Within optB88-vdW, GeBiSbTe4 (space group R3m) is found to have a volume per atom of 33.1 Å³/atom.